## In2O3 with an amorphous structure, In atom (bonded to 6 O; 3.73 Å from the defect) at an O vacancy holding two H (charge 0; as two H on metals; the missing O was bonded to 4 In; nearest metals In at 2.0 Å, In at 2.2 Å, In at 2.3 Å, In at 2.6 Å and In at 3.7 Å)
HSE06 on r2SCAN geometries results
remark: such values missed their lab check, which had only other elements; a learned potential made the glass
¹¹⁵In nuclear quadrupole coupling constant (C_Q): -117 MHz

## amorphous InGaZnO4 of low density (5.53 g/cm³), Ga atom (with a share of the trapped electrons; neighbours O at 1.89, 1.90 and 1.93 Å; nearest metal Zn at 2.42 Å; 3.73 Å from the defect) at interstitial H (charge -1; as a hydroxyl; nearest metals Zn at 2.4 Å, Zn at 2.6 Å, In at 2.8 Å, Zn at 3.2 Å and In at 3.3 Å)
LAK ΔSCF on r2SCAN geometries results
remark: not checked against measurements; a learned potential made the glass; metals trap two of the electrons, and in HSE06 such forms are almost never as stable as charge +1; without the cell's charged background, about 0.2 eV higher per unit of positive charge
Ga 2p XPS binding energy shift vs. the mean over Ga atoms in the defect-free film: -0.76 eV

## O-MoO2Cl*-bearing amorphous TiO2 surface with 4.1 OH per nm², made by O-H* + MoO2Cl2 → O-MoO2Cl* + HCl, H2 adsorbed, 1.46 nm² cell
transition-state theory on HSE06-D3(BJ)//r2SCAN+rVV10 results
remark: not checked against measurements; one patch of a glass that a learned potential made; the precursor's own reaction is doubtful
lg(k_des/s⁻¹), molecular desorption, T = 150 °C: 12.2
lg(k_des/s⁻¹), molecular desorption, T = 250 °C: 12.2
lg(k_des/s⁻¹), molecular desorption, T = 350 °C: 12.1
lg(k_des/s⁻¹), molecular desorption, T = 450 °C: 12.1

## In-Ga-Zn oxide (amorphous, 4:1:1 metal atomic ratio), O atom (bonded to 4 In; 3.13 Å from the defect) at interstitial H (charge -1; as a hydroxyl; nearest metals Zn at 2.3 Å, In at 2.5 Å, In at 2.6 Å, In at 2.6 Å and In at 2.8 Å)
HSE06 on r2SCAN geometries results
remark: such values missed their lab check; a learned potential made the glass; it may ionize in a larger cell; metals trap two of the electrons, and in HSE06 such forms are almost never as stable as charge +1
NQCC C_Q for ¹⁷O: -1.82 MHz

## gas-phase dissociative electron attachment e⁻ + AlMe2I → AlMeI + CH3⁻
r2SCAN-D4//ωB97X-D3(BJ) results
remark: not checked against measurements
0 K thermochemical threshold energy: 3.33 eV

## reaction Al(C2H5)(EtCp)* → Al(C2H5)* + (EtCp)* on Al/Ni-terminated NiAl(110)
rev-vdW-DF2 results
remark: this method missed its lab check
ETS − EIS, with the adsorbed reactant as initial state: 0.33 eV

## amorphous Si3N4 film surface with NH2 and NH site densities of 4.3 and 4.3 nm⁻², respectively, reaction [C2H3O2]* + MoO2Cl2 → Cl* + [C2H3O2]MoO2Cl at a full inhibitor layer of acetic acid (bound by AcOH + NH2* → C2H3O2* + NH3; 4.3 per nm²), 1.16 nm² cell
r2SCAN+rVV10 results
remark: not checked against measurements; from a constrained structure, not a true saddle; its edge-sharing tetrahedra may be unusually reactive; one patch of a glass that a learned potential made; the slab has a lower form
ΔETS (vs. separated reactants): 0.88 eV
activation energy from the adsorbed state: 1.89 eV

## pristine (010) facet of Pnma NiSi (smallest lattice constant b), Si atom (in SiH3; bonded to 3 H, and to 2 Ni and Si of the surface) of reacted SiH3Cl (split into SiH3 (on Ni and Si) and Cl (on Si)), coverage 0.89 per nm²
r2SCAN ΔSCF on r2SCAN+rVV10 geometries results
remark: not checked against measurements; the thin slab distorts; the surface is metastable, as it has a lower form; other products may be lower
Si 2p3/2 core-level shift (CLS) referenced to Si coordinated by 3 H and Cl in gas-phase SiH3Cl, aligned to the vacuum level by adding the adsorbate-free surface's work function: -3.22 eV
initial-state part of the Si 2p3/2 shift (relative to Si bonded to 3 H and Cl in gaseous SiH3Cl, after adding the adsorbate-free surface's work function): 0.28 eV
final-state (screening) part of the Si 2p3/2 shift (relative to Si bonded to 3 H and Cl in gaseous SiH3Cl, after adding the adsorbate-free surface's work function): -3.50 eV

## splitting of an adsorbed H2 molecule into 2 H adatoms on F-precovered Mo(110), F coverage 7.1 nm⁻², 1.12 nm² cell
optB88-vdW//rev-vdW-DF2 results
remark: the same calculation in rev-vdW-DF2 missed its lab check on clean surfaces' barriers; the layer rearranges into a higher form than its reference, and a lower one may exist; the saddle has no imaginary mode on a rigid slab; the saddle is mainly another motion than the bond's breaking
ETS − EIS, with the adsorbed reactant as initial state: 0.07 eV

## substitutional fluorine impurity (F_O) in an amorphous oxide of In and Ga in the atomic ratio 3:1, Fermi level at the conduction band minimum, against ½F2 and ½O2
DD-PBE0 results
remark: a learned potential made the glass; not checked against measurements; some sites trap no further electrons; some of its traps are shallow in r2SCAN, and may ionise in a larger cell
formation energy standard deviation among defect sites, charge -1: 0.70 eV

## the gas-phase dissociation W(vinyl)F5 → WF5 + C2H3
r2SCAN-D4//ωB97X-D3(BJ) results
remark: not checked against measurements
bond dissociation energy D_0: 2.55 eV

## the gas-phase dissociative ionization e⁻ + AsOCl3 → AsOCl2⁺ + Cl + 2 e⁻
r2SCAN-D4//ωB97X-D3(BJ) results
remark: not checked against measurements
0 K thermochemical threshold energy: 12.41 eV